DFT results

At the OFR2 level, TiNbW2N4 (Amm2) shows an average DOS within approximately ±0.4 eV of the Fermi level of 0.282 states/eV per atom.
According to r2SCAN meta-GGA, the (010) facet of magnesium cadmium selenide Mg2CdSe3 (Cc, monoclinic) (6.3 Å film) has a valence band maximum below the vacuum level of 6.2 eV.
At the r2SCAN meta-GGA level, Pt6Zn2Pb3Sb (Pm) shows a ΔEf of -0.4 eV atom⁻¹.
At the HSE06 hybrid DFT level, the (001) facet of mercury phosphide HgP2 (P43212, tetragonal) (14.7 Å film) shows a computed electronic band gap of 2.0 eV.
At the r2SCAN-L level, intermetallic PtNiCu2 (P4mm, tetragonal) (remark: doubtful) shows a magnetization M of 0.1 μ_B/atom.
At the HSE12 level, a Ga3N2P(11-20) slab (P3m1, trigonal) (6.8 Å film) shows a computed minimum direct band gap of 2.069 eV.
According to HSE06 hybrid DFT, fluorite-type PtSn2 has an average DOS within approximately ±0.4 eV of the Fermi level of 0.262 states/eV per atom.
According to DFT (PBEsol), a Cu substitutional on Fe in triiron tetraselenide (Fe3Se4) (R-3, rhombohedral) (1 in 12) has a cell parameter a of 9.049 Å, a unit cell dimension c of 10.21 Å, a mean distance between the dopant and its 9 nearest neighbours of 2.560 Å and a volume change per atom of 1.100 %.